When Ca3NiMnO6 in R-3c is calculated with r2SCAN+U, the average on-site force constant of Ca is 133 N/m, the average on-site force constant of Ni is 140 N/m, the average on-site force constant of Mn is 503 N/m and the average on-site force constant of O is 178 N/m.
When CaAl2SiN4 in Pmn21 is calculated with r²SCAN, the average on-site force constant of Ca is 184 N/m, the average on-site force constant of Al is 315 N/m, the average on-site force constant of Si is 541 N/m and the average on-site force constant of N is 330 N/m.
When Mg2Pt in I4/mcm is calculated with r²SCAN, the average on-site force constant of Mg is 78 N/m and the average on-site force constant of Pt is 136 N/m.
When Si3C in P-4m2 is calculated with r²SCAN, the average on-site force constant of Si is 270 N/m and the average on-site force constant of C is 233 N/m.
When La(SH)3 in P63/m is calculated with r²SCAN, the average on-site force constant of La is 124 N/m, the average on-site force constant of H is 146 N/m and the average on-site force constant of S is 200 N/m.
When Lu6IrO12 in R-3 is calculated with r²SCAN, the average on-site force constant of Lu is 242 N/m, the average on-site force constant of Ir is 691 N/m and the average on-site force constant of O is 197 N/m.
When Ca3Mn(SO4)2(OH)6·3H2O in P63/mmc is calculated with r2SCAN+U, the average on-site force constant of Ca is 120 N/m, the average on-site force constant of Mn is 532 N/m, the average on-site force constant of H is 267 N/m, the average on-site force constant of S is 1264 N/m and the average on-site force constant of O is 409 N/m.